First-principles data

RPBE run on Cu in Fm-3m, ordered alloy with Sb on 1 of 16 Cu sites, neutral Cu15Sb cell of symmetry Im-3m, in tension along [110], other stresses relaxed (remark: not checked against measurements; earlier instabilities weren't tested) finished: ideal tensile strength (ITS, first local maximum in true stress) = 3.44 GPa, critical engineering strain εc at peak tensile stress = 7.5 %, change in ideal tensile strength relative to the pure host = -22.4 %